First-principles data

SrAs$_2$Sc$_2$O$_7$ [R32, no. 155] by DFT (PBEsol) (remark: doubtful) -> mean electron mass 5.68 m_e
MgTiIrZn [F-43m] by BLYP (remark: without LO-TO splitting) -> top optical phonon 292 cm-1
LaAg4In [F-43m] by vdW-DF (remark: doubtful: it includes the strain energy of another functional's geometry) -> energy of formation -0.21 eV/atom
BaPb2V6O18 [C2] by vdW-DF2 (remark: doubtful: it includes the strain energy of another functional's geometry) -> energy of formation -2.61 eV/atom
BaPbTi$_2$O$_6$ (barium lead titanium oxide) [Pmm2, no. 25] by LAK -> calculated band gap 2.75 eV
MgZn$_4$SeTe$_4$ [Imm2, no. 44], uniaxial [001] strain of +1.2% by DFT (r2SCAN) -> calculated smallest direct gap 1.780 eV
ZrPtZnIn intermetallic [Imm2, no. 44] by HSEsol -> volume 17.4 Å³/atom
Sc2SnSe2S2 [Cm] by DFT (r2SCAN) -> calculated band gap 0.50 eV
Ga$_2$BP$_3$ [P3m1, no. 156], uniaxial [0001] strain of +1.2% by DFT (r2SCAN) -> volume 17.5 Å³/atom
CdSiF$_6$ [R$\bar{3}$, no. 148] by hybrid DFT (HSE06) -> calculated smallest direct gap 7.620 eV
Ga$_2$Al$_3$P$_2$Sb$_3$ [R3m, no. 160], under 3 GPa pressure by DD-RSH-CAM -> calculated smallest direct gap 1.019 eV
Ca$_4$Pd$_4$MgZn intermetallic [C2/m, no. 12] by HSEsol+SOC -> density of states within about 0.2 eV of the Fermi level 0.321 states/eV per atom